First-principles data

The (100) surface of Cd$_{2}$ZnS$_{2}$Se (space group I$\bar{4}$m2) (6.1 Å film) was studied in DFT (PBEsol), where its surface energy equals 0.45 J/m².

Within DFT (PBE), the (11-20) surface of FeCoNi (space group P3m1) (5.0 Å film) is found to have a magnetic moment of 1.77 μB per atom.

Within r2SCAN meta-GGA, the $\mathrm{N_{O}}$ defect (site 3 of 4) in Y$_{2}$TaNbO$_{8}$ (space group P2) (12.5% N) is found to have a net spin moment of the cell of 1 μB.

A sheet of SnGeCr$_{4}$Si$_{2}$Se$_{12}$ was studied in HSE06 hybrid DFT, where its magnetic moment equals 0.60 μB per atom.

Within rVV10, the (100) surface of ruthenium diboride (space group Pmmn) (5.7 Å film) is found to have a density of states within about 0.2 eV of the Fermi level of 0.367 states/eV per atom.

Within DFT-LDA, Rb substituting for K in KNaTiF6 (space group F-43m) (1 in 4) (remark: doubtful: it includes the strain energy of another functional's geometry) is found to have a substitution energy of -0.06 eV.

Within revPBE, the (100) surface of t-hafnium oxide (5.4 Å film) is found to have a theoretical band gap of 2.71 eV. Experiment gives bulk HfO2 (amorphous) a band gap of 5.7 eV (electron energy loss spectroscopy).

ordered Ba$_{0.5}$Sr$_{0.5}$Cd (space group Fm$\bar{3}$m) was studied in PET-OMAD-S (machine-learned potential), where its formation energy equals -0.30 eV per atom.